Simulation summary

α-Al2O3 [R-3c], Ge on Al's site next to a vacancy of O, charge -2, spin 1/2, about C1 symmetry, nucleus: Al with 5 O at 1.84 to 2.03 Å, 2.68 Å from the atom with the most spin | HSE06 | ²⁷Al quadrupolar coupling constant: -4.78 MHz | asymmetry parameter η: 0.65 | atomic spin population (Voronoi partitioning): 0.057 electrons | integrated s spin density inside the atomic PAW sphere: 0.007 electrons | N<sub>p</sub>↑ − N<sub>p</sub>↓ in the atom's PAW sphere: 0.011 electrons | d-orbital spin population in the atom's PAW sphere: 0.005 electrons